{"formula": "PdNiK₄As₄", "sg": "C2/m", "xc": "PET-OMat-S (machine-learned potential)", "VRH shear modulus G [GPa]": 10.95, "isotropic Young's modulus in the Voigt–Reuss–Hill (VRH) scheme [GPa]": 27.49, "max. Γ phonon freq. (computed cell) [cm^-1]": 308.3, "mixing energy relative to K₂NiAs₂ and K₂PdAs₂ in the Cmcm structure [meV atom⁻¹]": 0.389, "Poisson's ratio (Voigt–Reuss–Hill average)": 0.255, "longitudinal acoustic velocity (polycrystalline average) [km s⁻¹]": 3.022}
{"formula": "Cu₂Co", "sg": "I4/mmm", "xc": "MEAM (force field)", "VRH shear modulus G [GPa]": 61.95, "isotropic Young's modulus in the Voigt–Reuss–Hill (VRH) scheme [GPa]": 164.5, "elastic constant C11 [GPa]": 254.5, "elastic constant C12 [GPa]": 81.38, "elastic constant C13 [GPa]": 136.5, "elastic constant C33 [GPa]": 216.1}